Simulation summary

oxidation of the Ga–P bond in the GaP cluster model Ga(OH)2(H2O)-PH2 by H2O2 in aqueous solution, with 3 more explicit water molecules and 1 mol dm⁻³ etchant, oxidation in more than one step, not the most favourable route found by DLPNO-CCSD(T)/CBS//B3LYP-D4 plus ωB97M-V/SMD solvation (remark: this method missed its lab check; the metal has fewer neighbors than in many solids, so may react far more easily than its film; the metal may hold too few waters; ωB97M-V's barriers on metals are below measured ones) → Gibbs free energy barrier at 25 °C (largest rise from the reactants or any preceding minimum) 98.3 kJ mol⁻¹
HF-aided reaction of liquid water with SiH(SiH3)2-Br (a cluster model of silicon after a halogen etch) that breaks the Si-Br bond, with 3 extra explicit water molecules and 1 M etchant, via an associative route by ωB97M-V/SMD//B3LYP-D4 (remark: this method missed its lab check; rough, as its top isn't a saddle) → Gibbs free energy barrier at 25 °C (largest rise from the reactants or any preceding minimum) 31.5 kJ mol⁻¹, decadic logarithm of the Eyring–Polanyi rate per bond in s⁻¹ at 25 °C with etchant at 1 mol dm⁻³ 7.3, common logarithm of the per-bond second-order rate constant k_2 in L mol⁻¹ s⁻¹ (Eyring theory, 25 °C, infinite dilution) 7.3
OH⁻-induced splitting of Sn(OH)2F-OSn(OH)3 (SnO2 model cluster) at its Sn–O bond under aqueous conditions, microsolvated by 3 additional H2O, c(etchant) = 1 mol/L, bond hydrolysis by LC-ωPBE-D3(BJ)/SMD//B3LYP-D4 (remark: this method missed its lab check; the metal has fewer neighbors than in many solids, so may react far more easily than its film; the metal may hold too few waters; ωB97M-V's barriers on metals are below measured ones; forms with a further bridge, which can be much lower, were left out) → Gibbs free energy barrier at 25 °C (largest rise from the reactants or any preceding minimum) 47.3 kJ mol⁻¹, decadic logarithm of the Eyring–Polanyi rate per bond in s⁻¹ at 25 °C with etchant at 1 mol dm⁻³ 4.5
Ge–Ge bond scission by aqueous HF2⁻ in GeH(GeH3)(SiH3)-GeH3 (SiGe cluster model), 3 additional explicit H₂O, etchant at 1 mol L⁻¹, alternative pathway (direct, no adduct) rather than the lowest found by LC-ωPBE-D3(BJ)/SMD//B3LYP-D4 (remark: this method missed its lab check; ωB97M-V's barriers for Ge and SiGe are far above those from measured etch rates) → Gibbs free energy barrier at 25 °C (largest rise from the reactants or any preceding minimum) 179.3 kJ mol⁻¹
aqueous cleavage of the Si-O bond of Si(OH)-O at a corner of the prism Si6O9, on the edge between its two triangles, whose other corners bear H (a cluster model of SiO2) by OH⁻, with 3 extra explicit water molecules and 1 M etchant, via an associative route by LC-ωPBE-D3(BJ)/SMD//B3LYP-D4 (remark: this method missed its lab check) → Gibbs free energy barrier at 25 °C (largest rise from the reactants or any preceding minimum) 69.2 kJ mol⁻¹, decadic logarithm of the Eyring–Polanyi rate per bond in s⁻¹ at 25 °C with etchant at 1 mol dm⁻³ 0.7
the aqueous cleavage of the Si-Ge bond of SiH(OH)2-GeH3 (a cluster model of SiGe) by F⁻, 3 further explicit waters, etchant at 1 mol/L, associative path by ωB97M-V/C-PCM//B3LYP-D4 (remark: this method missed its lab check; ωB97M-V's barriers for Ge and SiGe are far above those from measured etch rates) → Gibbs free energy barrier at 25 °C (largest rise from the reactants or any preceding minimum) 34.2 kJ mol⁻¹, decadic logarithm of the Eyring–Polanyi rate per bond in s⁻¹ at 25 °C with etchant at 1 mol dm⁻³ 6.8
the aqueous cleavage of the Hf-O bond of Hf(OH)3-OZr(OH)3 (a cluster model of doped or mixed HfO2) by F⁻, 3 further explicit waters, etchant at 1 mol/L, a path on which the metal first binds the new group by ωB97M-V/C-PCM//B3LYP-D4 (remark: this method missed its lab check; the metal has fewer neighbors than in many solids, so may react far more easily than its film; the metal may hold too few waters; ωB97M-V's barriers on metals are below measured ones; forms with a further bridge, which can be much lower, were left out) → Gibbs free energy barrier at 25 °C (largest rise from the reactants or any preceding minimum) 72.3 kJ mol⁻¹, decadic logarithm of the Eyring–Polanyi rate per bond in s⁻¹ at 25 °C with etchant at 1 mol dm⁻³ 0.1
the aqueous cleavage of the P-O bond of [PH(O)2-OCH2CH3]⁻ by OH⁻, 3 further explicit waters, etchant at 1 mol/L, associative path by ωB97M-V/SMD//B3LYP-D4 (remark: this method missed its lab check; continuum solvation is poor at so high a charge) → Gibbs free energy barrier at 25 °C (largest rise from the reactants or any preceding minimum) 117.1 kJ mol⁻¹, decadic logarithm of the Eyring–Polanyi rate per bond in s⁻¹ at 25 °C with etchant at 1 mol dm⁻³ -7.7, common logarithm of the per-bond second-order rate constant k_2 in L mol⁻¹ s⁻¹ (Eyring theory, 25 °C, infinite dilution) -7.7
the aqueous cleavage of the Si-O bond of Si(OH)3-OSi(OH)3 (a cluster model of SiO2) by OH⁻, no further explicit waters, etchant at 1 mol/L, associative path by ωB97M-V/C-PCM//B3LYP-D4 (remark: this method missed its lab check; with so few waters the separated reactants lie too high, so the etchant seems too reactive) → Gibbs free energy barrier at 25 °C (largest rise from the reactants or any preceding minimum) 40.7 kJ mol⁻¹, decadic logarithm of the Eyring–Polanyi rate per bond in s⁻¹ at 25 °C with etchant at 1 mol dm⁻³ 5.7
aqueous cleavage of the Si-N bond of Si(OH)3-NH2 (a cluster model of silicon nitride) by NH2OH (by its O), extra explicit waters: 3, etchant: 1 M, mechanism: associative, path: alternative to the lowest found by ωB97M-V/C-PCM//B3LYP-D4 (remark: this method missed its lab check; ωB97M-V's Si-N barriers are far below those from measured etch rates) → Gibbs free energy barrier at 25 °C (largest rise from the reactants or any preceding minimum) 67.4 kJ mol⁻¹
aqueous H2O2 oxidation of the Si-Ge bond in a Si(OSiH3)2(GeH3)-GeH3 cluster representing SiGe with a native oxide layer, stepwise oxidation mechanism, 3 additional explicit waters, etchant concentration 1 mol/L by LC-ωPBE-D3(BJ)/SMD//B3LYP-D4 (remark: this method missed its lab check; ωB97M-V's barriers for Ge and SiGe are far above those from measured etch rates) → Gibbs free energy barrier at 25 °C (largest rise from the reactants or any preceding minimum) 119.6 kJ mol⁻¹, decadic logarithm of the Eyring–Polanyi rate per bond in s⁻¹ at 25 °C with etchant at 1 mol dm⁻³ -8.2
splitting of Si(OH)3–CH3 (a cluster mimicking low-k organosilica) at the Si–C bond by OH⁻ under aqueous conditions, with 3 extra explicit water molecules and 1 M etchant, via an associative route by PBE0-D3(BJ)/SMD//B3LYP-D4 (remark: this method missed its lab check) → Gibbs free energy barrier at 25 °C (largest rise from the reactants or any preceding minimum) 127.6 kJ mol⁻¹, decadic logarithm of the Eyring–Polanyi rate per bond in s⁻¹ at 25 °C with etchant at 1 mol dm⁻³ -9.6
aqueous cleavage of the Ga-O bond of Ga(OH)2(H2O)-OSn(OH)3 (a cluster model of an oxide of In, Ga, Zn or Sn, such as IGZO or ITO) by acid hydrolysis with H3O⁺, microsolvated by 3 additional H2O, c(etchant) = 1 mol/L, bond hydrolysis by ωB97M-V/SMD//B3LYP-D4 (remark: this method missed its lab check; the metal has fewer neighbors than in many solids, so may react far more easily than its film; the metal may hold too few waters; ωB97M-V's barriers on metals are below measured ones; forms with a further bridge, which can be much lower, were left out) → Gibbs free energy barrier at 25 °C (largest rise from the reactants or any preceding minimum) 53.8 kJ mol⁻¹, decadic logarithm of the Eyring–Polanyi rate per bond in s⁻¹ at 25 °C with etchant at 1 mol dm⁻³ 3.4
the aqueous cleavage of the Si-N bond of Si(OH)3-NHSiH3 (a cluster model of silicon nitride) by acid hydrolysis with H3O⁺, 3 further explicit waters, etchant at 1 mol/L, an alternative to the lowest path found, associative path by DLPNO-CCSD(T)/CBS//B3LYP-D4 plus ωB97M-V/SMD solvation (remark: this method missed its lab check; ωB97M-V's Si-N barriers are far below those from measured etch rates) → Gibbs free energy barrier at 25 °C (largest rise from the reactants or any preceding minimum) 50.7 kJ mol⁻¹
H3PO4-induced Si–O bond scission in Si(CH3)(OH)2–OSiH3 (low-k OSG cluster model) in water, extra explicit waters: 3, etchant: 1 M, mechanism: associative, path: alternative to the lowest found by ωB97M-V/C-PCM//B3LYP-D4 (remark: this method missed its lab check; a structure keeps a stray imaginary mode) → Gibbs free energy barrier at 25 °C (largest rise from the reactants or any preceding minimum) 87.8 kJ mol⁻¹
aqueous reaction Si(OH)3-NHSiH3 + HF + CH3COOH (Si–N cleavage, silicon nitride cluster model), extra explicit H2O: 3, etchant: 1 mol/L, preassociated, mechanism: associative by ωB97M-V/SMD//B3LYP-D4 (remark: this method missed its lab check; ωB97M-V's Si-N barriers are far below those from measured etch rates) → Gibbs free energy barrier at 25 °C (largest rise from the reactants or any preceding minimum) 36.2 kJ mol⁻¹, lg(k/s⁻¹) per bond from Eyring theory at 25 °C and c(preassociated etchant) = 1 mol/L 6.5
the aqueous cleavage of the Si-Si bond of Si(SiH3)2F-SiH3 (a cluster model of silicon) by HF2⁻, 3 further explicit waters, etchant at 1 mol/L, associative path by LC-ωPBE-D3(BJ)/SMD//B3LYP-D4 (remark: this method missed its lab check; B3LYP-D4 and ωB97M-V disagree, so the saddle may be misplaced) → Gibbs free energy barrier at 25 °C (largest rise from the reactants or any preceding minimum) 96.1 kJ mol⁻¹, decadic logarithm of the Eyring–Polanyi rate per bond in s⁻¹ at 25 °C with etchant at 1 mol dm⁻³ -4.0
hydrolysis of the Si–C bond of Si(OH)2F-CH3 (a low-k organosilicate cluster model) in aqueous solution, extra explicit H2O: 3, medium: pure water, path: associative, not the lowest found by r2SCAN-D4/SMD//B3LYP-D4 (remark: this method missed its lab check) → Gibbs free energy barrier at 25 °C (largest rise from the reactants or any preceding minimum) 164.4 kJ mol⁻¹
H3O⁺-assisted hydrolysis of the Sn–N bond of Sn(OH)3-NHSn(OH)3 (a model cluster for the oxidized tin nitride surface) in water, microsolvated by 3 additional H2O, c(etchant) = 1 mol/L, bond hydrolysis by LC-ωPBE-D3(BJ)/SMD//B3LYP-D4 (remark: this method missed its lab check; rough, as its top isn't a saddle; the metal has fewer neighbors than in many solids, so may react far more easily than its film; the metal may hold too few waters; ωB97M-V's barriers on metals are below measured ones; forms with a further bridge, which can be much lower, were left out) → Gibbs free energy barrier at 25 °C (largest rise from the reactants or any preceding minimum) 54.6 kJ mol⁻¹, decadic logarithm of the Eyring–Polanyi rate per bond in s⁻¹ at 25 °C with etchant at 1 mol dm⁻³ 3.2
aq. HO2⁻ oxidation of SiH2(OH)-SiH2F (Si-Si bond, Si cluster model), stepwise oxidation mechanism, 3 additional explicit waters, etchant concentration 1 mol/L by PBE0-D3(BJ)/SMD//B3LYP-D4 (remark: this method missed its lab check) → Gibbs free energy barrier at 25 °C (largest rise from the reactants or any preceding minimum) 21.3 kJ mol⁻¹, decadic logarithm of the Eyring–Polanyi rate per bond in s⁻¹ at 25 °C with etchant at 1 mol dm⁻³ 9.1
Si–Si bond rupture in aqueous medium with HF2⁻ as the etching species (silicon represented by the cluster Si(SiH3)2(OH)–SiH3), no further explicit waters, etchant at 1 mol/L, associative path by ωB97M-V/C-PCM//B3LYP-D4 (remark: this method missed its lab check; with so few waters the separated reactants lie too high, so the etchant seems too reactive) → Gibbs free energy barrier at 25 °C (largest rise from the reactants or any preceding minimum) 57.4 kJ mol⁻¹, decadic logarithm of the Eyring–Polanyi rate per bond in s⁻¹ at 25 °C with etchant at 1 mol dm⁻³ 2.7
the aqueous cleavage of the Si-F bond of SiF3-F by H3PO4, 3 further explicit waters, etchant at 1 mol/L, associative path by ωB97M-V/C-PCM//B3LYP-D4 (remark: this method missed its lab check) → Gibbs free energy barrier at 25 °C (largest rise from the reactants or any preceding minimum) 55.7 kJ mol⁻¹, decadic logarithm of the Eyring–Polanyi rate per bond in s⁻¹ at 25 °C with etchant at 1 mol dm⁻³ 3.0
the aqueous cleavage of the Ga-N bond of Ga(OH)2(H2O)-NHGa(OH)2(H2O) (a cluster model of GaN) by HF with H3O⁺, 3 further explicit waters, etchant at 1 mol/L, its parts already together, a path on which the metal first binds the new group by PBE0-D3(BJ)/SMD//B3LYP-D4 (remark: this method missed its lab check; the metal has fewer neighbors than in many solids, so may react far more easily than its film; the metal may hold too few waters; ωB97M-V's barriers on metals are below measured ones; forms with a further bridge, which can be much lower, were left out) → Gibbs free energy barrier at 25 °C (largest rise from the reactants or any preceding minimum) 73.3 kJ mol⁻¹, lg(k/s⁻¹) per bond from Eyring theory at 25 °C and c(preassociated etchant) = 1 mol/L -0.1
the aqueous cleavage of the P-O bond of PO(OH)2-OPO(OH)2 (a cluster model of phosphosilicate glass) by HF, 3 further explicit waters, etchant at 1 mol/L, associative path by ωB97M-V/C-PCM//B3LYP-D4 (remark: this method missed its lab check) → Gibbs free energy barrier at 25 °C (largest rise from the reactants or any preceding minimum) 78.4 kJ mol⁻¹, decadic logarithm of the Eyring–Polanyi rate per bond in s⁻¹ at 25 °C with etchant at 1 mol dm⁻³ -0.9